Computed values

crystal & space group & case & method & remark & ΔH$_f$ (E$_F$ = E$_{VBM}$ + E$_g$/2) [eV] \\
\hline
NaBa$_4$Sb$_3$O$_{12}$ & Im$\bar{3}$m & Na on the Ba site, growth conditions giving the lowest defect formation energy & r²SCAN with HSE06 band edges & further charges may be stable & 1.43 \\